Relaxed structures from a DFT study of interstitial O near the interface of SiO2 on GaN(1-100)

They can include metastable forms and reference structures, such as a clean host or a free molecule. Learned potentials proposed many of the starting structures, and made any amorphous part.

A periodic cell (Ga80H4N80O71Si35, charge +2), relaxed in r2SCAN:
270
Lattice="12.7344 0 0 0 10.3688 0 -0.7418 0.9081 25.2844" pbc="T T T"
N 10.892 4.721 0.403
Ga 10.906 2.751 0.567
N 1.396 4.77 0.649
N 4.576 4.865 0.615
Ga 10.939 7.959 0.599
Ga 1.394 8.066 0.57
N 10.852 9.909 0.627
N 1.467 10.053 0.579
Ga 1.405 2.818 0.655
N 7.707 4.628 0.684
Ga 7.718 8.042 0.671
Ga 4.595 2.909 0.778
Ga 4.554 8.091 0.763
N 4.625 10.038 0.804
Ga 7.729 2.721 0.924
N 7.693 10.001 0.88
Ga 12.48 5.448 1.437
Ga 12.524 0.263 1.456
Ga 9.335 5.37 1.512
N 12.513 2.212 1.555
Ga 6.168 5.443 1.636
Ga 2.969 5.496 1.57
N 9.328 7.324 1.56
N 2.928 7.439 1.632
N 12.547 7.399 1.556
Ga 9.347 0.237 1.687
Ga 2.99 0.311 1.658
N 9.405 2.176 1.71
N 2.983 2.26 1.666
N 6.157 7.392 1.669
Ga 6.144 0.291 1.817
N 6.111 2.226 1.822
N 12.503 4.821 3.334
Ga 12.511 2.861 3.384
N 2.97 4.837 3.425
N 9.34 4.798 3.403
Ga 9.301 7.993 3.374
Ga 12.528 8.038 3.373
Ga 2.975 8.052 3.43
N 12.53 10 3.355
Ga 9.359 2.848 3.499
Ga 2.974 2.885 3.48
N 6.149 4.824 3.488
Ga 6.15 8.025 3.507
N 9.341 9.948 3.498
N 2.972 10.007 3.476
Ga 6.147 2.873 3.596
N 6.146 9.97 3.598
Ga 1.359 0.309 4.317
Ga 10.958 0.28 4.317
Ga 1.347 5.437 4.326
Ga 10.941 5.425 4.325
N 1.378 7.399 4.34
N 10.913 7.384 4.284
Ga 4.54 0.273 4.447
Ga 7.766 0.251 4.441
N 1.355 2.248 4.359
N 7.775 2.208 4.445
N 10.962 2.217 4.388
Ga 7.764 5.44 4.38
Ga 4.544 5.463 4.394
N 4.535 7.413 4.421
N 7.758 7.389 4.407
N 4.534 2.225 4.456
Ga 10.694 8.145 6.004
Ga 1.608 8.171 6.053
Ga 1.366 2.811 6.213
Ga 10.932 2.805 6.229
N 1.357 4.784 6.19
N 4.55 4.822 6.24
N 7.764 4.809 6.23
N 10.934 4.778 6.19
N 10.904 10.037 6.179
N 1.413 10.062 6.18
Ga 4.556 2.868 6.271
Ga 7.761 2.854 6.268
Ga 4.571 8.034 6.269
Ga 7.727 8.023 6.254
N 4.55 9.983 6.272
N 7.754 9.973 6.27
O 12.505 7.876 6.654
Ga 2.935 5.437 7.145
N 9.373 7.386 7.146
Ga 2.979 0.284 7.184
Ga 6.152 0.257 7.166
Ga 9.335 0.273 7.174
N 2.958 2.223 7.159
N 6.161 2.212 7.165
N 9.347 2.215 7.191
N 12.517 2.168 7.17
Ga 12.506 5.188 7.227
Ga 6.163 5.43 7.16
Ga 9.364 5.42 7.159
N 2.932 7.402 7.2
N 6.147 7.383 7.178
Ga -0.207 10.559 7.153
N -0.144 7.043 7.712
Ga -0.225 2.758 9.036
Ga 2.962 2.845 8.991
Ga 6.17 2.843 9.004
Ga 9.345 2.835 9.041
N 2.949 4.805 8.98
N 6.173 4.795 8.998
N 9.364 4.789 9.003
Ga 6.154 8.019 9.025
Ga 9.389 8.014 9.003
N -0.196 9.931 9.012
N 2.96 9.964 8.999
N 6.151 9.969 8.987
N 9.36 9.965 8.989
N -0.215 4.693 9.088
Ga 2.956 8.021 9.091
Ga -0.135 8.031 9.363
N 1.389 2.147 9.892
N 4.567 2.183 9.874
Ga 4.562 5.438 9.892
N 7.779 7.357 9.867
Ga 4.561 10.594 9.919
Ga 7.744 10.62 9.892
Ga 10.936 10.588 9.943
N 7.743 2.207 9.96
N 10.919 2.166 9.974
Ga 1.379 5.422 9.967
Ga 7.773 5.402 9.952
Ga 10.93 5.375 10.003
N 10.929 7.34 10.036
N 4.56 7.388 9.986
Ga 1.399 10.571 9.97
N 1.468 7.372 10.215
Ga 1.375 2.847 11.678
Ga 4.559 2.839 11.683
N 4.558 4.795 11.691
Ga 7.777 8.018 11.669
N 4.537 9.942 11.738
N 7.727 9.965 11.683
Ga 7.715 2.824 11.831
Ga 10.938 2.826 11.821
N 1.365 4.801 11.768
N 7.787 4.765 11.805
N 10.903 4.771 11.847
N 1.389 9.912 11.802
N 10.949 9.927 11.755
Ga 4.579 8.005 11.871
Ga 10.943 7.981 11.869
Ga 1.444 7.989 12.135
N 2.961 2.205 12.543
N -0.163 2.123 12.639
N 6.251 7.32 12.632
Ga 9.321 10.57 12.626
N 6.092 2.127 12.726
N 9.33 2.131 12.67
Ga 2.991 5.39 12.695
Ga 6.149 5.365 12.671
N 9.303 7.4 12.698
Ga -0.207 10.53 12.736
Ga 6.147 10.537 12.685
Ga 2.975 10.613 12.713
Ga -0.216 5.341 12.806
Ga 9.333 5.418 12.849
N -0.242 7.296 12.963
N 3.111 7.35 13.147
H 9.349 2.404 13.656
Si 2.904 2.837 14.2
O 2.896 4.423 14.193
O 5.978 4.393 14.192
O 6.085 9.524 14.198
O 9.148 9.763 14.217
H 2.943 10.221 14.207
Si 0.04 2.724 14.284
Si 5.766 2.818 14.345
O -0.177 4.306 14.297
Si 6.369 7.953 14.288
Si 9.206 8.169 14.308
O -0.203 9.589 14.3
O 9.458 5.011 14.611
Si 12.151 8.055 14.574
O 1.519 2.251 14.797
O 4.286 2.314 14.837
Si 3.633 7.464 14.931
O 7.818 7.588 14.934
O 5.21 7.065 14.98
O 10.599 7.75 14.981
O 11.649 1.879 15.07
O 6.707 2.133 15.421
O 3.677 8.927 15.682
O 0.164 7.355 15.805
O 2.841 6.439 15.881
Si 9.359 4.688 16.189
O 7.897 4.12 16.542
Si 11.366 2.264 16.618
O 10.377 3.506 16.602
Si 7.28 2.673 16.834
O 8.259 1.448 17.136
O 0.04 2.707 17.258
O 9.638 5.866 17.253
Si 3.896 9.19 17.302
O 10.786 1.007 17.442
Si 0.099 7.595 17.426
Si 2.789 6.422 17.521
O 0.393 9.181 17.577
O 2.787 10.315 17.65
O 1.253 6.606 17.989
O 3.642 7.728 17.969
O 5.289 9.658 18.004
O 6.281 2.905 18.061
Si 9.358 1.05 18.209
O 3.434 5.108 18.195
O 11.477 7.306 18.229
Si 1.43 10.009 18.487
Si 10.12 6.529 18.641
Si 0.425 2.52 18.818
O 9.03 9.995 18.811
O 0.818 0.985 19.089
O 1.622 3.503 19.131
O 8.926 7.482 19.158
O 9.385 2.219 19.333
O 4.126 2.769 19.355
Si 3.103 4.008 19.353
Si 5.714 2.542 19.52
Si 5.631 9.844 19.611
O 11.921 2.943 19.742
O 1.823 9.013 19.671
O 6.039 1.013 19.883
O 10.44 5.576 19.935
Si 8.545 8.877 19.852
O 6.931 8.966 20.055
Si 10.579 2.381 20.419
O 4.31 9.53 20.52
O 6.343 3.443 20.723
O 3.175 4.626 20.837
Si 2.907 8.758 20.817
O 10.893 0.896 20.946
O 3.257 7.199 20.871
O 8.16 5.323 21.157
O 5.484 5.873 21.214
O 9.413 9.079 21.228
Si 9.758 5.057 21.316
O 10.073 3.474 21.492
Si 6.673 4.807 21.519
Si 3.882 5.887 21.507
O 12.056 8.973 21.767
Si 10.709 9.897 21.779
O 2.07 9.139 22.141
O 10.342 5.747 22.703
Si 0.586 9.284 22.765
O 3.498 5.813 23.096
O 0.317 10.872 23.097
O 6.671 4.702 23.154
O 10.536 10.421 23.302
O 2.634 0.916 23.822
O 8.215 11.054 23.807
O 8.267 6.636 23.944
O 5.433 11.095 23.864
Si 9.876 6.475 24.073
O 5.64 6.871 24.139
O 0.552 8.425 24.138
Si 1.096 1.306 24.226
Si 6.894 5.875 24.229
Si 9.753 1.051 24.255
O 10.097 2.615 24.348
O 0.784 2.868 24.344
Si 4.044 6.652 24.344
O 10.454 7.931 24.339
H 7.04 8.763 24.432
Si 6.864 1.196 24.513
Si 4.035 1.331 24.47
O 4.091 2.925 24.527
O 3.477 8.133 24.49
O 6.972 2.765 24.647
H 0.688 6.02 24.968

A periodic cell (Ga80H4N80O71Si35, charge +2), relaxed in r2SCAN:
270
Lattice="12.7344 0 0 0 10.3688 0 -0.7418 0.9081 25.2844" pbc="T T T"
N 10.904 4.7 0.405
Ga 10.919 2.727 0.572
N 4.592 4.843 0.611
Ga 10.954 7.937 0.628
Ga 1.405 8.04 0.587
N 10.865 9.886 0.633
N 1.475 10.027 0.587
Ga 1.416 2.793 0.66
N 7.726 4.612 0.686
N 1.409 4.746 0.65
Ga 7.753 8.021 0.717
Ga 4.606 2.885 0.773
Ga 4.56 8.066 0.78
N 4.633 10.014 0.812
Ga 7.745 2.701 0.921
N 7.708 9.982 0.89
Ga 12.494 5.42 1.447
Ga 12.535 0.236 1.473
Ga 9.354 5.354 1.526
N 12.524 2.185 1.558
Ga 6.184 5.42 1.635
Ga 2.984 5.476 1.568
N 9.359 7.308 1.615
N 12.561 7.372 1.577
Ga 9.364 0.213 1.703
Ga 2.996 0.283 1.669
N 2.997 2.232 1.662
N 9.416 2.155 1.711
N 2.938 7.417 1.653
N 6.173 7.369 1.67
Ga 6.153 0.271 1.819
N 6.125 2.207 1.815
N 12.518 4.784 3.336
Ga 12.523 2.821 3.392
N 2.991 4.807 3.414
N 9.363 4.776 3.409
Ga 12.544 8.007 3.402
N 12.539 9.97 3.364
Ga 9.383 2.823 3.502
Ga 2.983 2.853 3.477
N 6.169 4.803 3.483
Ga 2.965 8.027 3.468
Ga 6.17 8.004 3.506
Ga 9.367 7.976 3.453
N 9.361 9.93 3.513
N 2.981 9.982 3.485
Ga 6.161 2.854 3.587
N 6.159 9.95 3.597
Ga 1.366 0.252 4.346
Ga 1.371 5.418 4.308
Ga 10.961 5.418 4.327
Ga 7.777 0.235 4.434
Ga 10.975 0.225 4.36
Ga 4.55 0.252 4.441
N 1.372 2.203 4.361
N 4.55 2.203 4.447
N 7.786 2.193 4.439
N 10.974 2.182 4.4
Ga 4.561 5.44 4.382
Ga 7.784 5.421 4.375
N 1.38 7.371 4.372
N 4.557 7.387 4.41
N 7.777 7.368 4.405
N 10.97 7.369 4.384
Ga 1.383 2.828 6.193
Ga 10.953 2.835 6.218
N 1.389 4.784 6.168
N 4.578 4.798 6.228
N 7.779 4.801 6.23
N 10.95 4.795 6.196
Ga 1.427 8.016 6.178
Ga 4.567 8.023 6.245
Ga 7.759 8.017 6.229
Ga 10.966 8.013 6.222
N 1.383 9.968 6.2
N 10.95 9.961 6.216
Ga 4.565 2.845 6.259
Ga 7.77 2.847 6.254
N 4.556 9.97 6.266
N 7.762 9.966 6.264
Ga 9.361 0.268 7.124
N -0.202 2.166 7.128
N 2.961 2.194 7.141
Ga -0.186 5.402 7.117
Ga 2.97 5.426 7.122
Ga 6.176 5.434 7.145
N -0.143 7.369 7.13
Ga -0.202 10.595 7.125
N 6.174 2.204 7.163
N 9.365 2.212 7.166
Ga 9.373 5.426 7.155
N 2.976 7.383 7.189
N 6.162 7.387 7.167
N 9.373 7.387 7.169
Ga 2.958 10.613 7.151
Ga 6.156 10.618 7.154
N -0.147 4.691 8.944
Ga 0.106 8.065 8.891
Ga 9.163 8.142 8.916
Ga -0.184 2.746 8.955
Ga 2.972 2.835 8.961
Ga 9.321 2.795 9.011
Ga 6.161 2.856 8.989
N 2.973 4.791 8.963
N 6.183 4.805 8.99
N 9.353 4.769 8.998
Ga 3.019 8.026 9.043
Ga 6.106 8.03 9.005
N -0.211 9.949 8.996
N 2.956 9.967 8.989
N 6.133 9.976 8.986
N 9.304 10.062 8.976
O 11.47 6.915 9.667
N 1.392 2.154 9.874
N 4.568 2.193 9.871
Ga 10.986 5.044 9.935
Ga 1.394 5.435 9.903
Ga 4.569 5.436 9.879
Ga 7.771 5.414 9.95
N 7.701 7.372 9.891
Ga 4.544 10.609 9.914
Ga 10.922 10.583 9.937
Ga 7.696 10.663 9.905
N 7.727 2.236 9.97
N 10.938 2.2 9.951
N 4.56 7.386 9.998
Ga 1.394 10.577 9.959
N 1.468 7.391 10.073
N 10.529 7.711 10.209
Ga 1.373 2.875 11.648
Ga 4.546 2.853 11.675
N 1.346 4.84 11.716
N 4.554 4.81 11.684
Ga 7.738 8.048 11.691
N 4.516 9.962 11.733
N 7.705 9.994 11.696
Ga 10.932 2.811 11.829
Ga 7.692 2.86 11.834
N 7.777 4.8 11.808
N 10.896 4.781 11.821
N 1.367 9.93 11.781
N 10.919 10.023 11.8
Ga 4.558 8.027 11.873
Ga 1.404 8.013 12.047
Ga 10.887 8.101 12.043
N 2.943 2.228 12.529
N -0.157 2.158 12.633
N 6.078 2.15 12.729
N 9.309 2.177 12.683
Ga 2.975 5.418 12.66
Ga 6.13 5.391 12.675
N 6.225 7.344 12.652
Ga -0.191 10.572 12.748
Ga 2.956 10.626 12.723
Ga 6.11 10.559 12.693
Ga 9.267 10.621 12.667
Ga -0.223 5.372 12.766
Ga 9.319 5.448 12.844
N 9.24 7.436 12.766
N -0.272 7.33 12.95
N 3.067 7.371 13.113
H 9.336 2.473 13.663
Si 2.891 2.869 14.18
O 5.987 4.415 14.195
O 2.876 4.455 14.158
O 6.052 9.547 14.209
H 2.881 10.264 14.204
Si 0.035 2.771 14.277
Si 5.754 2.843 14.347
O -0.187 4.353 14.267
Si 6.326 7.975 14.31
O -0.222 9.613 14.303
O 9.109 9.799 14.253
Si 9.154 8.204 14.371
O 9.491 5.027 14.6
Si 12.139 8.083 14.592
O 1.507 2.296 14.794
O 4.268 2.353 14.828
Si 3.584 7.48 14.919
O 5.16 7.072 14.968
O 7.767 7.627 14.997
O 10.58 7.799 14.996
O 11.64 1.921 15.053
O 6.678 2.141 15.428
O 3.641 8.93 15.683
O 0.146 7.362 15.807
O 2.799 6.446 15.866
Si 9.374 4.699 16.18
O 7.91 4.119 16.5
Si 11.37 2.273 16.614
O 10.397 3.53 16.616
Si 7.283 2.684 16.827
O 8.259 1.455 17.123
O 9.628 5.879 17.246
O 0.052 2.687 17.253
Si 3.879 9.181 17.299
O 10.78 1.008 17.417
Si 0.088 7.594 17.435
Si 2.769 6.417 17.508
O 0.391 9.177 17.582
O 2.781 10.313 17.666
O 1.235 6.593 17.988
O 3.622 7.718 17.962
O 5.28 9.64 17.993
O 6.312 2.941 18.071
Si 9.356 1.046 18.196
O 3.417 5.098 18.168
O 11.463 7.312 18.232
Si 1.426 10.001 18.5
Si 10.11 6.529 18.644
Si 0.428 2.508 18.818
O 9.028 9.985 18.786
O 0.806 0.972 19.103
O 1.631 3.481 19.131
O 8.913 7.477 19.161
O 9.389 2.205 19.329
O 4.143 2.782 19.346
Si 3.107 4.009 19.342
Si 5.729 2.549 19.517
Si 5.625 9.844 19.598
O 11.918 2.943 19.728
O 1.818 8.998 19.679
Si 8.541 8.88 19.844
O 6.045 1.012 19.851
O 10.438 5.572 19.932
O 6.928 8.971 20.046
Si 10.584 2.373 20.415
O 4.303 9.546 20.51
O 6.358 3.425 20.738
O 3.172 4.638 20.82
Si 2.911 8.756 20.822
O 10.908 0.891 20.941
O 3.289 7.206 20.873
O 8.168 5.313 21.164
O 5.497 5.854 21.212
O 9.416 9.085 21.213
Si 9.767 5.051 21.32
O 10.081 3.467 21.487
Si 6.684 4.792 21.529
Si 3.895 5.883 21.505
O 12.059 8.959 21.769
Si 10.717 9.891 21.775
O 2.071 9.121 22.147
O 10.355 5.741 22.704
Si 0.586 9.266 22.774
O 3.514 5.803 23.093
O 0.32 10.853 23.106
O 6.682 4.691 23.164
O 10.539 10.408 23.297
O 2.64 0.888 23.829
O 8.222 11.027 23.816
O 8.281 6.625 23.942
O 5.441 11.059 23.875
Si 9.889 6.46 24.082
O 5.655 6.864 24.14
O 0.554 8.405 24.147
Si 1.103 1.281 24.237
Si 6.908 5.867 24.235
Si 9.761 1.027 24.264
O 0.793 2.844 24.348
Si 4.058 6.638 24.345
O 10.099 2.593 24.351
O 10.462 7.918 24.358
Si 6.871 1.166 24.523
Si 4.042 1.299 24.477
O 4.102 2.894 24.523
O 3.482 8.115 24.502
H 7.099 8.73 24.475
O 6.972 2.739 24.645
H 0.697 5.994 24.968

A periodic cell (Ga80H4N80O71Si35, charge +2), relaxed in r2SCAN:
270
Lattice="12.7344 0 0 0 10.3688 0 -0.7418 0.9081 25.2844" pbc="T T T"
N 10.894 4.696 0.393
Ga 10.912 2.724 0.562
Ga 1.414 2.788 0.646
N 1.408 4.742 0.63
N 4.593 4.838 0.599
Ga 10.946 7.934 0.623
Ga 1.401 8.038 0.587
N 10.859 9.884 0.63
N 1.473 10.024 0.581
N 7.711 4.606 0.669
Ga 7.741 8.019 0.713
Ga 4.604 2.88 0.766
Ga 4.553 8.064 0.79
N 4.631 10.011 0.811
Ga 7.737 2.696 0.909
N 7.701 9.978 0.885
Ga 12.49 5.417 1.416
Ga 12.531 0.232 1.463
N 12.52 2.181 1.543
Ga 9.335 5.352 1.499
Ga 2.986 5.476 1.543
Ga 6.177 5.416 1.633
N 9.351 7.303 1.606
N 12.555 7.367 1.572
Ga 9.358 0.208 1.696
Ga 2.993 0.278 1.663
N 9.408 2.148 1.698
N 2.993 2.228 1.651
N 2.928 7.415 1.661
N 6.168 7.365 1.676
Ga 6.15 0.267 1.818
N 6.121 2.204 1.813
N 12.515 4.778 3.307
Ga 12.519 2.812 3.374
N 3.004 4.801 3.385
N 9.333 4.765 3.376
Ga 9.352 7.972 3.445
Ga 12.54 8.003 3.397
N 12.535 9.963 3.355
Ga 2.984 2.846 3.464
Ga 9.37 2.812 3.488
N 6.163 4.799 3.484
Ga 2.953 8.025 3.48
Ga 6.163 8 3.514
N 9.352 9.924 3.506
N 2.979 9.979 3.48
Ga 6.159 2.85 3.587
N 6.157 9.947 3.599
Ga 1.39 5.423 4.239
Ga 10.929 5.413 4.249
Ga 1.363 0.241 4.335
Ga 10.969 0.215 4.346
N 1.369 2.195 4.343
Ga 4.546 0.248 4.44
Ga 7.776 0.228 4.437
N 4.544 2.202 4.445
N 7.783 2.186 4.439
N 10.966 2.17 4.377
Ga 4.557 5.44 4.38
Ga 7.776 5.419 4.376
N 1.363 7.37 4.396
N 4.546 7.386 4.419
N 7.772 7.364 4.413
N 10.962 7.359 4.369
N 1.419 4.778 6.098
N 10.913 4.774 6.114
Ga 1.38 2.813 6.172
Ga 10.939 2.807 6.194
N 4.565 4.801 6.233
N 7.778 4.789 6.233
Ga 1.402 8.012 6.226
Ga 7.762 8.012 6.247
Ga 10.938 8 6.21
N 10.94 9.94 6.199
N 1.392 9.953 6.189
Ga 4.561 2.847 6.257
Ga 7.772 2.835 6.259
Ga 4.558 8.023 6.255
N 4.552 9.973 6.267
N 7.766 9.964 6.27
Ga -0.193 5.482 6.792
N -0.207 2.101 7.069
N 2.95 2.209 7.14
Ga 2.961 5.442 7.123
Ga 6.174 5.436 7.14
Ga -0.199 10.52 7.106
Ga 2.957 10.62 7.149
Ga 9.366 10.61 7.148
N 6.168 2.203 7.159
N 9.372 2.202 7.181
Ga 9.372 5.423 7.153
N -0.19 7.355 7.201
N 2.962 7.39 7.208
N 6.156 7.386 7.168
N 9.371 7.371 7.162
Ga 6.157 10.615 7.152
O 12.452 4.373 8.413
Ga -0.244 2.472 8.926
Ga 2.951 2.848 8.962
Ga 6.166 2.848 8.986
Ga 9.348 2.842 9.021
N 2.942 4.816 8.975
N 6.17 4.802 8.986
N 9.369 4.799 9.019
Ga 6.15 8.032 9.007
Ga 9.348 8.037 8.983
N -0.206 9.961 8.991
N 2.966 9.998 8.986
N 6.147 9.982 8.983
N 9.346 9.983 8.986
Ga -0.173 7.987 9.085
Ga 2.992 8.065 9.054
N -0.223 5.155 9.501
N 1.368 2.171 9.871
N 4.557 2.212 9.863
Ga 7.746 5.419 9.945
Ga 4.578 5.458 9.879
N 7.765 7.37 9.873
Ga 4.56 10.621 9.909
Ga 7.733 10.642 9.883
Ga 10.921 10.569 9.942
N 7.744 2.23 9.951
N 10.923 2.187 9.966
N 4.562 7.406 9.987
N 10.925 7.432 10.003
Ga 1.397 10.547 9.965
Ga 1.559 5.595 10.059
N 1.451 7.504 10.142
Ga 10.739 5.505 10.168
Ga 1.361 2.881 11.654
Ga 4.548 2.868 11.669
N 4.546 4.828 11.686
Ga 7.77 8.05 11.666
N 4.528 9.979 11.727
N 7.72 9.996 11.679
Ga 7.704 2.853 11.819
Ga 10.93 2.862 11.819
N 1.369 4.848 11.801
N 7.773 4.796 11.806
N 1.381 9.969 11.804
N 10.943 9.978 11.766
N 10.853 4.809 11.941
Ga 4.577 8.046 11.861
Ga 10.951 8.041 11.851
Ga 1.423 8.06 12.107
N 2.944 2.25 12.524
N -0.17 2.179 12.633
N 6.245 7.354 12.628
Ga 9.305 10.607 12.626
N 6.081 2.162 12.716
N 9.321 2.165 12.657
Ga 3.022 5.447 12.732
Ga 6.138 5.403 12.667
N 9.306 7.44 12.691
Ga -0.212 10.582 12.74
Ga 2.975 10.647 12.729
Ga 6.133 10.568 12.676
Ga -0.232 5.394 12.838
Ga 9.281 5.459 12.91
N -0.244 7.346 12.951
N 3.101 7.396 13.141
H 9.343 2.446 13.641
Si 2.889 2.857 14.185
O 2.864 4.45 14.198
O 5.963 4.43 14.187
O 6.079 9.561 14.194
O 9.148 9.806 14.22
H 2.93 10.293 14.211
Si 0.028 2.767 14.286
Si 5.76 2.853 14.333
O -0.179 4.351 14.317
Si 6.362 7.99 14.283
Si 9.203 8.211 14.302
O -0.213 9.634 14.301
Si 12.147 8.101 14.571
O 9.401 5.028 14.653
O 1.504 2.281 14.79
O 4.277 2.357 14.824
Si 3.63 7.508 14.94
O 7.815 7.626 14.923
O 5.204 7.096 14.967
O 10.596 7.783 14.973
O 11.627 1.915 15.05
O 6.704 2.162 15.403
O 3.683 8.953 15.706
O 0.16 7.388 15.795
O 2.845 6.463 15.876
Si 9.328 4.691 16.228
Si 11.342 2.263 16.609
O 10.353 3.507 16.612
O 7.871 4.122 16.596
Si 7.253 2.666 16.84
O 8.228 1.437 17.137
O 0.02 2.692 17.249
O 9.625 5.871 17.276
Si 3.893 9.197 17.324
O 10.757 0.995 17.409
Si 0.094 7.606 17.422
Si 2.784 6.429 17.519
O 0.395 9.189 17.583
O 2.789 10.325 17.68
O 6.232 2.872 18.05
O 1.243 6.605 17.973
O 3.629 7.733 17.983
O 5.29 9.652 18.024
Si 9.34 1.039 18.199
O 3.425 5.109 18.186
O 11.472 7.314 18.224
Si 1.426 10.015 18.503
Si 10.121 6.536 18.658
Si 0.412 2.521 18.81
O 9.016 9.985 18.806
O 0.806 0.99 19.097
O 1.606 3.511 19.104
O 8.923 7.48 19.178
O 9.382 2.204 19.325
Si 3.088 4.011 19.346
O 4.102 2.764 19.367
Si 5.69 2.531 19.524
Si 5.624 9.838 19.633
O 11.907 2.946 19.732
O 1.809 9.018 19.689
O 6.023 1.008 19.904
O 10.448 5.578 19.943
Si 8.539 8.877 19.863
O 6.927 8.965 20.075
Si 10.573 2.371 20.415
O 4.301 9.524 20.536
O 6.341 3.438 20.709
O 3.154 4.625 20.831
Si 2.899 8.745 20.827
O 10.901 0.888 20.942
O 3.258 7.189 20.852
O 8.16 5.314 21.154
O 5.479 5.859 21.204
O 9.413 9.083 21.231
Si 9.758 5.049 21.317
O 10.064 3.464 21.485
Si 6.671 4.797 21.512
Si 3.877 5.879 21.499
O 12.056 8.952 21.769
Si 10.718 9.889 21.779
O 2.068 9.096 22.159
O 10.348 5.736 22.701
Si 0.581 9.252 22.778
O 6.667 4.687 23.147
O 3.5 5.811 23.088
O 0.323 10.843 23.099
O 10.546 10.407 23.301
O 2.64 0.88 23.825
O 8.221 11.018 23.812
O 8.27 6.618 23.932
O 5.438 11.051 23.87
Si 9.879 6.458 24.073
O 5.648 6.866 24.122
Si 1.103 1.274 24.23
Si 6.895 5.862 24.219
O 0.541 8.396 24.152
Si 9.758 1.024 24.261
O 10.094 2.59 24.343
O 0.792 2.837 24.337
Si 4.054 6.642 24.338
O 10.449 7.916 24.352
Si 6.868 1.161 24.516
Si 4.042 1.292 24.473
O 4.103 2.887 24.519
O 3.477 8.115 24.51
H 7.083 8.723 24.472
O 6.97 2.734 24.633
H 0.699 5.988 24.946
